RPBE ΔSCF on r2SCAN+rVV10 geometries run on clean Ru(0001), surface Ru atom (bonded to 9 Ru, and to O of the adsorbate; level with the adsorbate-free surface's top heavy atom) beside intact adsorbed iPrOH, θ = 0.99 nm⁻² finished: binding energy E_b of the ruthenium 3d5/2 level with respect to the Fermi energy after calibration to one experimental line = 279.82 eV, Ru 3d5/2 binding energy shift relative to the substrate peak = -0.17 eV